Calculated properties

Q: What does r²SCAN give for Pt₃C (C2/m) (remark: the magnetic order is undecided)?
A: The net magnetization is 0.04 Bohr magnetons per atom.

Task: estimate the r2SCAN+rVV10 result for Nb5ZnGa3 (P63/mcm) (no spin).
Answer: mean atomic volume 16.3 Å3/atom

Q: What does r²SCAN give for WLaSr₃N₅ (P2₁/c)?
A: The formation enthalpy is -1.20 eV atom⁻¹.

In experiments on ZrN (cubic, Fm-3m), the formation enthalpy is -368.2 kJ/mol (298 K).
Task: estimate the GGA-PBEsol result for zirconium mononitride (ZrN) (P6₃/mmc).
Answer: formation enthalpy -1.56 eV atom⁻¹

Task: estimate the r2SCAN+U result for V₂NiO₅ (P1̄).
Answer: theoretical band gap 1.20 eV

Task: estimate the r2SCAN+rVV10 result for IrBa₃O₅ (P4bm).
Answer: mean atomic volume 17.9 Å3/atom

Task: estimate the r²SCAN result for TaZr₂Li₂N₅ (C2).
Answer: theoretical minimum direct band gap 1.38 eV

Q: What does r²SCAN give for ScGaO2 (P-3m1)?
A: The mean atomic volume is 15.0 Å3/atom.

Task: estimate the r²SCAN result for the (100) surface of CdCr2SeS3 (Imm2).
Answer: E_surf 1.11 J/m²

Q: What does r²SCAN give for a (110) slab of CoPd₂Si (Pnma)?
A: The work function is 4.74 eV.

Task: estimate the r²SCAN result for MoNi2Si2 (Ibam).
Answer: formation enthalpy -0.38 eV atom⁻¹

Q: What does r²SCAN give for Pd₅NiSr₃ (P3̄m1)?
A: The net magnetization is 0.00 Bohr magnetons per atom.